DFT results

the (107) Na2Li2Mn2P2S surface (I4mm) was studied in DFT-r2SCAN, where its E_surf equals 0.7 J/m².
GaGe3Sb (Imma) was studied in r²SCAN+rVV10, where its average volume per atom equals 25 Å³/atom.